{"formula": "Rb2PuO2Cl4", "sg": "C2/m", "case": "N substituting for O, 25% N", "xc": "r²SCAN", "total magnetization of the cell [μ_B]": 3, "largest on-site spin moment [μ_B]": 1.631}
{"formula": "Ruddlesden-Popper Ba2ZrO4", "sg": "I4/mmm", "case": "As_O center (next to 2 Zr), 1 of 20 replaced", "xc": "HSE06", "total magnetization of the cell [μ_B]": 1, "largest on-site spin moment [μ_B]": 0.470}
{"formula": "SO3", "sg": "P21/c", "case": "V substituting for S, 1 in 8", "xc": "r2SCAN+D3(BJ)", "total magnetization of the cell [μ_B]": 1, "largest on-site spin moment [μ_B]": 0.705}
{"formula": "CdHgZn2Se4", "sg": "P1", "case": "neutral Hg vacancy, 32-atom cell", "xc": "rMS-RPBEl", "remark": "doubtful", "total magnetization of the cell [μ_B]": 0.496, "largest on-site spin moment [μ_B]": 0.088}
{"formula": "Ba2In2O5 (barium indium oxide)", "sg": "P4/mmm", "case": "Cd_In center, 1 of 8 replaced", "xc": "LDA", "remark": "doubtful: the moment doesn't fit the electron count, so bands are partly filled on this k-mesh", "total magnetization of the cell [μ_B]": 0.527, "largest on-site spin moment [μ_B]": 0.054}
{"formula": "NaCl-type SnTe", "case": "Re-for-Sn substitution, 1 in 16", "xc": "Hartree-Fock", "remark": "doubtful", "total magnetization of the cell [μ_B]": 1}
{"formula": "Pd5AgSe (palladium silver selenide)", "sg": "P4/mmm", "case": "Mn_Pd center (12-fold site), 1 of 20 replaced", "xc": "HISS", "total magnetization of the cell [μ_B]": 5.199, "largest on-site spin moment [μ_B]": 4.656}
{"formula": "isokite (CaMgPO4F)", "case": "V_P× center, calculated in a cell of 48 atoms", "xc": "PBEsol", "total magnetization of the cell [μ_B]": 1, "largest on-site spin moment [μ_B]": 0.358}
{"formula": "Ba3PtO4 (barium platinum oxide)", "sg": "I4/mmm", "case": "Fe_Pt center, 1 of 4 replaced", "xc": "PBEsol+SOC", "total magnetization of the cell [μ_B]": 2.011, "largest on-site spin moment [μ_B]": 1.970, "largest orbital moment magnitude on any atom [μ_B]": 0.166}
{"formula": "Y-124 (Ba2YCu4O8)", "case": "Co_Cu center (site 1 of 2), 25% Co-doped", "xc": "r²SCAN", "remark": "doubtful", "total magnetization of the cell [μ_B]": 1.907, "largest on-site spin moment [μ_B]": 1.723}
{"formula": "Ga3BP4", "sg": "P-4m2", "case": "Hg_Ga center (site 2 of 2), 1 of 12 replaced", "xc": "TASK", "remark": "doubtful", "total magnetization of the cell [μ_B]": 0.265, "largest on-site spin moment [μ_B]": 0.025}
{"formula": "layered LiNbO2", "case": "Na_Nb center, 1 of 8 replaced", "xc": "SCAN+rVV10", "remark": "doubtful: the moment doesn't fit the electron count, so bands are partly filled on this k-mesh", "total magnetization of the cell [μ_B]": 2.125, "largest on-site spin moment [μ_B]": 0.454}
{"formula": "CaGeO3 wollastonite", "case": "Na_Ca center (site 3 of 3), 1 of 6 replaced", "xc": "PBEsol", "total magnetization of the cell [μ_B]": 1, "largest on-site spin moment [μ_B]": 0.255}
{"formula": "BeZn3O4 (beryllium zinc oxide)", "sg": "Pmn21", "case": "Ag_Zn center (site 1 of 2), 1 of 12 replaced", "xc": "AK13", "total magnetization of the cell [μ_B]": 1, "largest on-site spin moment [μ_B]": 0.304}
{"formula": "K2FeO6I", "sg": "Fm-3m", "case": "neutral Fe vacancy, 40-atom cell", "xc": "r2SCAN+rVV10", "remark": "not the ground state", "total magnetization of the cell [μ_B]": 18, "largest on-site spin moment [μ_B]": 4.012}
{"formula": "orthorhombic ZnSiN2", "sg": "Pna21", "case": "Ru substituting for Zn, 12.5% Ru", "xc": "AM05", "total magnetization of the cell [μ_B]": 2, "largest on-site spin moment [μ_B]": 1.307}
{"formula": "ZnFePO5", "sg": "P-1", "case": "V_Fe× center (site 1 of 2), calculated in a cell of 32 atoms", "xc": "GAM", "total magnetization of the cell [μ_B]": 4, "largest on-site spin moment [μ_B]": 3.397}
{"formula": "V5S8", "sg": "C2/m", "case": "P substituting for V (site 1 of 3), 5% P", "xc": "HSE06", "total magnetization of the cell [μ_B]": 34, "largest on-site spin moment [μ_B]": 1.947}
{"formula": "In2GaPAs2", "sg": "Pm", "case": "Sn_As center (site 4 of 4), 1 of 8 replaced", "xc": "PBEsol", "remark": "doubtful: the moment doesn't fit the electron count, so bands are partly filled on this k-mesh", "total magnetization of the cell [μ_B]": 0.537, "largest on-site spin moment [μ_B]": 0.102}
{"formula": "SrSc2O4", "sg": "Fd-3m", "case": "Hg substituting for Sc, 1 in 8", "xc": "optB88-vdW", "total magnetization of the cell [μ_B]": 1, "largest on-site spin moment [μ_B]": 0.185}
{"formula": "KNaTiF6 (potassium sodium titanium fluoride)", "sg": "P312", "case": "V_F× center, calculated in a cell of 27 atoms", "xc": "r2SCAN+D3(BJ)-ATM", "total magnetization of the cell [μ_B]": 1, "largest on-site spin moment [μ_B]": 0.583}
{"formula": "KH3Cu2P2O8F2", "sg": "C2/m", "case": "V_O× center (site 2 of 3), calculated in a cell of 36 atoms", "xc": "MS-PBEl", "total magnetization of the cell [μ_B]": 4, "largest on-site spin moment [μ_B]": 0.729}
{"formula": "KAgRuF6", "sg": "P312", "case": "neutral He interstitial, 27-atom cell", "xc": "r²SCAN", "total magnetization of the cell [μ_B]": 6}
{"formula": "Rh7Co intermetallic", "sg": "Fm-3m", "case": "V_Co× center, calculated in a cell of 32 atoms", "xc": "r²SCAN", "remark": "not the ground state; doubtful", "total magnetization of the cell [μ_B]": 14.14}